GaN(10-10), with one F on each top Ga and one H on each top N, surface Ga atom (bonded to 3 N, and to Cl of the adsorbate; 1.6 Å below the adsorbate-free surface's top heavy atom) beside reacted HfCl4 (turned into Cl4FHf (with F from the slab, on F and Ga)), coverage 1.01 × 10¹⁴ cm⁻² by r2SCAN+rVV10 (remark: other products may be lower) -> shortest Ga-N bond distance 1.93 Å, longest Ga–N bond 1.94 Å, length of the Ga-Cl bond to the adsorbed species 2.19 Å